Calculated properties

- MnCo in Imma: r2SCAN meta-GGA shear modulus 84.2 GPa, Young's modulus 210 GPa, Poisson ratio 0.25, density 7.63 g/cm³, hydrostatic bulk modulus 139 GPa, universal anisotropy index 0.90
- NbPd6Pt2 in No. 12: r2SCAN meta-GGA shear modulus 76.2 GPa, Young's modulus 204 GPa, Poisson ratio 0.34, density 13.6 g/cm³, hydrostatic bulk modulus 211 GPa, universal anisotropy index 0.72